DFT results

formula & theory & d(Mo–O) at the transition state for the bond being cleaved [Å] & rigid-slab imaginary frequency at the first-order saddle point, given as a positive number [cm-1] & net QTAIM charge on the adsorbate in the transition state [e] & ZPVE correction to the forward barrier height [eV] \\
\hline
the reaction MoO(CH3)Cl* → Mo(CH3)Cl* + O* on Mo(110) & rev-vdW-DF2 & 2.75 & 11 & -1.37 & -0.01 \\